Simulation summary

We ran DFT-HSE06 on a Sn-on-Hf substitution next to a vacancy on the O sublattice in monoclinic HfO<sub>2</sub> (P2<sub>1</sub>/c, no. 14) (charge -1, spin 1/2, on the O site with 3 Hf at a mean 2.08 Å, about C1 symmetry, nucleus: O with 3 Hf at 2.08 to 2.14 Å, 2.89 Å from the atom with the most spin) and found that its net p-electron spin within the atom's projector augmented-wave sphere is 0.010 electrons.
We ran DFT-r2SCAN on F migration by the interstitial mechanism in TaN (P-62m) (on the way F takes a site of N and pushes that atom out) (remark: not checked against measurements; a lower path may have been missed) and found that its E<sub>m</sub> (3D diffusion, without ZPE) is 4.56 eV and its migration energy for three-dimensional diffusion including zero-point energy is 4.53 eV.
When a surface In atom (bonded to 3 O, and to C of the adsorbate; 0.5 Å below the adsorbate-free surface's top heavy atom) beside reacted (3-dimethylaminopropyl)dimethylindium (split into C6H15InN (on O) and CH3 (on In)) on pristine surface of amorphous InGaZnO<sub>4</sub> (coverage 0.86 × 10¹⁴ cm⁻²) is calculated with r²SCAN ΔSCF on r²SCAN+rVV10 geometries (remark: its lab check passed, but had no case like this; one small patch, and a learned potential made the glass; other products may be lower), the In 3d5/2 BE shift from the substrate signal is -0.44 eV, the initial-state component of the In 3d5/2 binding energy shift with respect to the substrate line is -0.50 eV and the final-state (screening) contribution to the In 3d5/2 binding energy shift from the substrate line is 0.06 eV.
When Ge on Ga's site in β-Ga2O3 (C2/m) (tetrahedral Ga site, charge +1, no free-carrier scattering, 1e20 defects/cm³, 300 K, relaxation-time approximation) is calculated with PBEsol (partly with r²SCAN force constants) + T-matrix and Boltzmann transport (remark: the same calculation in r2SCAN missed its lab check on dopants that give free carriers; the defect's scattering is probably a little low), the cut-off frequency below which phonon modes account for 50% of the lattice heat conduction is 2.2 THz and the phonon mean free path at 50% cumulative thermal conductivity is 74 nm.
We ran r²SCAN-D4//ωB97X-D3(BJ) on the gas-phase bond fission of SiF<sub>3</sub>(NiPr<sub>2</sub>) yielding SiF<sub>2</sub>(NiPr<sub>2</sub>) + F (remark: not checked against measurements) and found that its BDE at 0 K is 6.83 eV.
When an Y-on-Pb substitution in orthorhombic PbZrO<sub>3</sub> (Wyckoff position 4h, coordinated by 8 O at 2.73 Å on average) is calculated with r²SCAN with HSE06 band edges (remark: a further charge may be stable; this method missed its lab check), the lowest stable charge state is -1 e.
When the gas-phase dissociation SiF2(OiPr)⁺ → SiF(OiPr)⁺ + F is calculated with ωB97M-V//ωB97X-D3(BJ) (remark: not checked against measurements), the reaction energy for dissociation at 0 K is 6.11 eV.
We ran ωB97M-V//ωB97X-D3(BJ) on the gas-phase dissociation SiMe2(vinyl)⁻ → SiMe2⁻ + C2H3 (remark: not checked against measurements) and found that its reaction energy for dissociation at 0 K is 3.73 eV.
We ran DFT-PBEsol on a 5-atom Mo cluster on monolayer h-BN (unreacted with the surface) (remark: the same calculation in r2SCAN+rVV10 missed its lab check) and found that its energy of the heaped or upright form less the flat-lying form is -1.30 eV.
We ran transition-state theory on HSE06-D3(BJ)//r²SCAN+rVV10 on the reaction Ge-H* + GeCl4 → Ge-Cl* + GeHCl3 on Ge(100)-(2×1):H with one H per dimer atom (surface cell area 1.28 nm², p = 10 Pa) (remark: r2SCAN+rVV10 missed its lab check on sticking probabilities; with estimated vibrations) and found that its base-10 logarithm of the per-site net rate in s⁻¹ at 150 °C, assuming no competing reactions is -8.1, its base-10 logarithm of the per-site net rate in s⁻¹ at 250 °C, assuming no competing reactions is -6.4, its base-10 logarithm of the per-site net rate in s⁻¹ at 350 °C, assuming no competing reactions is -5.3 and its base-10 logarithm of the per-site net rate in s⁻¹ at 450 °C, assuming no competing reactions is -4.4.
We ran DFT-r2SCAN on a Ru-on-Al substitution in rhombohedral LaAlO<sub>3</sub> (R-3c, no. 167) and found that its Bader charge of the Ru atom in charge state +3 is 2.20 e, its Bader charge of the Ru atom in charge state +2 is 2.13 e, its Bader charge of the Ru atom in charge state +1 is 1.85 e, its Bader charge of the Ru atom in charge state 0 is 1.52 e and its Bader charge of the Ru atom in charge state -1 is 1.17 e.
When the reaction H(surface) + 1/2 F2(g) → F(surface) + 1/2 H2(g) on Si(111):H, one H on each top Si atom, after substituting F for 2.6 H per nm² (1.15 nm^2 surface supercell) is calculated with RPBE//r²SCAN+rVV10 (remark: r2SCAN+rVV10 missed its lab check on metals), the mean ΔE<sub>rxn</sub> from zero up to this coverage is -3.54 eV.
We ran CCSD(T)//PBE0-D3(BJ) on the gas-phase reaction AsH2(SMe) → AsH + MeSH (remark: not checked against measurements) and found that its molar enthalpy of reaction, Δ_rH_m, at 298 K is 164.6 kJ mol⁻¹.
When wurtzite GaN alloyed with Gd at 16.7% of the cation sites ((0001)-oriented film at -3% biaxial strain, single Ga<sub>40</sub>Gd<sub>8</sub>N<sub>48</sub> special quasirandom structure) is calculated with r²SCAN+rVV10 (remark: not checked against measurements), the longitudinal bulk acoustic wave velocity along the c axis, open circuit is 7.07 km/s.
When CH2CCH2 adsorbed on Ir(111) is calculated with r²SCAN+rVV10//rev-vdW-DF2 (remark: the same calculation in rev-vdW-DF2 missed its lab check), the E<sub>ads</sub> (negative if bound) is -3.03 eV and the formation energy with CH<sub>4</sub>(g) and H<sub>2</sub>(g) as reference states is 2.17 eV.
When a Co-on-Ga substitution in wurtzite GaN (P6<sub>3</sub>mc, no. 186) (defect conc. 1E20/cm3, q = -1, 3 unpaired e⁻, excl. free-carrier scattering) is calculated with r²SCAN + T-matrix and Boltzmann transport (remark: this method missed its lab check on dopants that give free carriers; the defect's scattering is probably a little low; leaves out scattering by the defect's spin or reorientation), the mean phonon-defect scattering rate τ⁻¹ at 1 THz from the force-constant perturbation V<sub>K</sub> alone is 0.023 ns⁻¹, the mean phonon-defect scattering rate τ⁻¹ at 1.5 THz from the force-constant perturbation V<sub>K</sub> alone is 0.12 ns⁻¹, the mean phonon-defect scattering rate τ⁻¹ at 2 THz from the force-constant perturbation V<sub>K</sub> alone is 0.37 ns⁻¹, the mean phonon-defect scattering rate τ⁻¹ at 3 THz from the force-constant perturbation V<sub>K</sub> alone is 2.3 ns⁻¹, the mean phonon-defect scattering rate τ⁻¹ at 4 THz from the force-constant perturbation V<sub>K</sub> alone is 18 ns⁻¹ and the mean phonon-defect scattering rate τ⁻¹ at 6 THz from the force-constant perturbation V<sub>K</sub> alone is 29 ns⁻¹.
When the C-doped Σ7(111) twist grain boundary in fcc Cu (preferred segregation site, areal solute density 1/1.16 nm⁻²) is calculated with DFT-r2SCAN, the shortest C-Cu distance from the solute is 1.93 angstrom, the q<sub>Bader</sub> of the C solute is -0.97 e and the V<sub>Voronoi</sub> of the C solute is 7.6 Å³.
We ran DFT-r2SCAN on H-decorated O vacancy near the interface of amorphous SiO<sub>2</sub> on amorphous InGaZnO<sub>4</sub> (interface model 2) (0.5 Å from interface 2 on the amorphous SiO<sub>2</sub> side) (remark: one site in one model; includes a wider rearrangement of the stack; the passivant doesn't stay bonded at the defect; its depth differs with its charge; not checked against measurements) and found that its reaction energy of passivation with H<sub>2</sub> as the atomic reservoir, E<sub>F</sub> at midgap of amorphous InGaZnO<sub>4</sub> (negative if exothermic) is -1.30 eV.
When wurtzite GaN:Ti with 18.8% cation-site substitution and 6.25% of cation sites vacant for charge compensation (no applied stress, one quasirandom Ga<sub>36</sub>Ti<sub>9</sub>N<sub>48</sub> supercell, single-domain homogeneous reversal by way of the h-BN-type structure) is calculated with DFT-PBEsol (remark: not checked against measurements), the polarisation switching barrier is 258.7 meV per formula unit, the energy of the polarization-reversed state with respect to the starting state, for a fixed dopant arrangement is 25.6 meV per formula unit and the ½ΔP on switching, c-axis component is 130.3 μC cm⁻².
We ran DFT-r2SCAN on a Zn atom (bonded to 4 O at 1.91 to 2.06 Å) in amorphous In-Ga-Zn-O (In:Ga:Zn = 10:1:1) (pristine, quenched model 3) (remark: such values missed their lab check; a learned potential made the glass; the sign means little, as η is near 1) and found that its electric quadrupole interaction constant C_Q(⁶⁷Zn) is -18.8 MHz and its quadrupole asymmetry parameter η is 0.94.
When HF attack on a Si(OH)<sub>2</sub>F-OSi(OH)<sub>3</sub> cluster representing SiO<sub>2</sub> with Si–O bond rupture in aqueous medium (associative attack at 1 molar etchant, with 3 more water molecules included explicitly) is calculated with r²SCAN-D4/SMD//B3LYP-D4 (remark: this method missed its lab check), the effective activation Gibbs energy at 25 °C (maximum rise above the lowest preceding minimum, reactants included) is 34.7 kJ mol⁻¹ and the log10 of the per-bond transition state theory rate in s⁻¹ at 25 °C in 1 M etchant is 6.7.
We ran DFT-PBEsol on a single copper adatom on Mo(110) whose surface layer is a quarter Co (remark: the added element's arrangement is assumed) and found that its closest Co separation at the energetically most favourable adsorption site is 2.33 angstrom, its vertical distance above the outermost atom of the clean surface, at the minimum-energy site is 1.56 angstrom, its Bader charge at the most stable site is -0.24 e and its adatom spin moment magnitude (Hirshfeld) at the preferred adsorption site is 0.01 Bohr magnetons.
When monoclinic (P21/c) ZrO2 with N on 3.12% of the anion sites and compensating vacancies on 1.56% of the O sites (clamped to the polar phase's (111) plane at +2% biaxial strain, in its own lowest orientation, Zr32O61N2 cell) is calculated with DFT (LDA) (remark: not checked against measurements), the mean static dielectric constant at fixed strain is 20.7, the static relative permittivity perpendicular to the film plane, strain held fixed, long axis inclined about 55° and twofold axis about 55° to the normal, the normal within the obtuse monoclinic angle is 21.0, the ⟨ε<sub>∞</sub>⟩ is 5.55, the smallest principal component of the clamped static dielectric tensor is 18.0, the intermediate principal static dielectric constant at constant strain is 21.7 and the highest principal component of the static clamped-strain permittivity is 22.5.
When the aqueous equilibrium [NbOCl(OH)2(H2O)2] + Cl⁻ + H⁺ ⇌ [NbOCl2(OH)(H2O)2] + H2O is calculated with LC-ωPBE-D3(BJ)/SMD//B3LYP-D4 with no outer waters and a literature proton hydration energy (remark: not checked against measurements, and ωB97M-V/SMD's mean absolute error on binding constants is 8.1 log units), the log10(K<sub>eq</sub>) at T = 25 °C is 6.6.